Simulation summary

Q: What does r2SCAN meta-GGA give for Ba4GeTeIBr in P2/m?
A: The formation energy from the elements is -1.72 eV atom⁻¹.

Task: estimate the HSE06 hybrid DFT result for Ba5Bi2O2 in C2/m.
Answer: formation energy from the elements -1.76 eV atom⁻¹

Task: estimate the HSE06 hybrid DFT result for BaSrMgAs2 in Cmc21.
Answer: formation energy from the elements -1.23 eV atom⁻¹

Task: estimate the r2SCAN+rVV10 result for O8SiSn6 in F-43m (remark: doubtful: it includes the strain energy of another functional's geometry).
Answer: formation energy from the elements -1.74 eV atom⁻¹

Task: estimate the HSE06 hybrid DFT result for BaRh2Si2 in P2_1/c (remark: doubtful: it includes the strain energy of another functional's geometry).
Answer: formation energy from the elements -1.05 eV atom⁻¹

Q: What does HSE06 hybrid DFT give for CaFeSn3 in I4mm (remark: doubtful: it includes the strain energy of another functional's geometry)?
A: The formation energy from the elements is -0.04 eV atom⁻¹.

Q: What does vdW-DF give for Ti2Co3Ni4Al5 in P4mm (remark: doubtful: it includes the strain energy of another functional's geometry)?
A: The formation energy from the elements is -0.51 eV atom⁻¹.

Q: What does DFT (PBEsol) give for CaGa2Ru in Pnma?
A: The formation energy from the elements is -0.44 eV atom⁻¹.

Task: estimate the MS1 result for Zr2TaTe6 in C2/m (remark: doubtful: it includes the strain energy of another functional's geometry).
Answer: formation energy from the elements -0.69 eV atom⁻¹

Task: estimate the HSE06 hybrid DFT result for Ir5CoAl4 in P4/mmm (remark: doubtful: it includes the strain energy of another functional's geometry).
Answer: formation energy from the elements -1.00 eV atom⁻¹

Task: estimate the vdW-DF2 result for ordered W0.4Mo0.6SSe in Cm (remark: doubtful: it includes the strain energy of another functional's geometry).
Answer: formation energy from the elements -0.62 eV atom⁻¹

Q: What does DFT (PBEsol) give for Ag2Au3CuI8 in C2?
A: The formation energy from the elements is -0.23 eV atom⁻¹.

Task: estimate the r2SCAN+SOC result for Br2CaClIn in Cmcm (remark: doubtful: it includes the strain energy of another functional's geometry).
Answer: formation energy from the elements -1.88 eV atom⁻¹

Q: What does r2SCAN meta-GGA give for CaGa4V2 in I4/mmm?
A: The formation energy from the elements is -0.35 eV atom⁻¹.

Task: estimate the HSE06 hybrid DFT result for BaSiTe3 in P-1.
Answer: formation energy from the elements -0.87 eV atom⁻¹

Q: What does DFT (PBEsol) give for Ni2Si2TiW in P2_1/m?
A: The formation energy from the elements is -0.68 eV atom⁻¹.

Q: What does PET-MAD-S 1.6+D3(BJ) (machine-learned potential) give for a two-dimensional structure of I4LiSc in C2/m (1 layer)?
A: The formation energy from the elements is -1.61 eV atom⁻¹.

Task: estimate the DFT-LDA result for NiO2SSr in Cmcm (remark: doubtful: it includes the strain energy of another functional's geometry).
Answer: formation energy from the elements -1.58 eV atom⁻¹

Q: What does DFT-LDA give for Ag2LiPO4 in I-4 (remark: doubtful: it includes the strain energy of another functional's geometry)?
A: The formation energy from the elements is -1.66 eV atom⁻¹.

Task: estimate the r2SCAN+SOC result for AuRuTi2 in P4/mmm.
Answer: formation energy from the elements -0.58 eV atom⁻¹

Task: estimate the HSE06 hybrid DFT result for O8V2Zn3 in R-3m.
Answer: formation energy from the elements -2.00 eV atom⁻¹

Task: estimate the r2SCAN+D3(BJ) result for Cd4Hg3ZnS8 in Pm.
Answer: formation energy from the elements -0.65 eV atom⁻¹

Q: What does DFT (PBEsol) give for IrPt in I4_1/amd?
A: The formation energy from the elements is 0.07 eV atom⁻¹.

Q: What does BEEF-vdW give for Fe3Ni2 in Pmna (remark: doubtful: it includes the strain energy of another functional's geometry)?
A: The formation energy from the elements is 0.02 eV atom⁻¹.